{"compound": "Ti2GaN", "space_group": "R-3m", "method": "BEEF-vdW", "atomic volume [Å³ per atom]": 13.2}
{"compound": "SrZrP₂O₈", "space_group": "C2/m", "method": "PBE0+SOC", "atomic volume [Å³ per atom]": 14.1}
{"compound": "Mg₂Zn₂S₃Te", "space_group": "P3m1", "method": "PET-OMAD-S (machine-learned potential)", "atomic volume [Å³ per atom]": 23.0}
{"compound": "GaAlSeS", "space_group": "P3m1", "system": "(0001) in-plane biaxial strain of -1%", "method": "rev-vdW-DF2", "atomic volume [Å³ per atom]": 23.1}
{"compound": "RbTlIn2Cl4", "space_group": "P2/m", "method": "DFT-LDA", "atomic volume [Å³ per atom]": 30.5}
{"compound": "KBaAs", "space_group": "P63/mmc", "method": "optPBE-vdW", "atomic volume [Å³ per atom]": 33.9}
{"compound": "MgO2", "space_group": "Pa-3", "system": "-2% biaxial strain in the (001) plane", "method": "AM05", "atomic volume [Å³ per atom]": 9.4}
{"compound": "Zn₄SSe₂Te", "space_group": "I4̄2m", "method": "DFT (PBEsol)", "atomic volume [Å³ per atom]": 22.8}
{"compound": "FrLuO₂", "space_group": "P6₃/mmc", "method": "DFT-LDA", "atomic volume [Å³ per atom]": 17.5}
{"compound": "XeF₂", "space_group": "I4/mmm", "system": "6 GPa", "method": "PET-OMAD-S+D3(BJ) (machine-learned potential)", "atomic volume [Å³ per atom]": 16.5}
{"compound": "Zn₂SSe", "space_group": "P4̄m2", "method": "Stillinger-Weber (force field)", "atomic volume [Å³ per atom]": 21.5}
{"compound": "AgCu₈", "space_group": "I4/mmm", "system": "(001) in-plane biaxial strain of +0.8%", "method": "BEEF-vdW", "atomic volume [Å³ per atom]": 13.1}
{"compound": "MgAg₂TiS₄", "space_group": "I4̄2m", "method": "r2SCAN meta-GGA", "atomic volume [Å³ per atom]": 22.7}
{"compound": "Sn2Si4GeC", "space_group": "Cmm2", "method": "PET-MAD-S 1.6 (machine-learned potential)", "atomic volume [Å³ per atom]": 20.6}
{"compound": "cubic Zr₂C", "method": "PET-MAD-S 1.6 (machine-learned potential)", "atomic volume [Å³ per atom]": 17.8}
{"compound": "InAlSb2", "space_group": "Pmn21", "method": "r2SCAN meta-GGA", "atomic volume [Å³ per atom]": 32.1}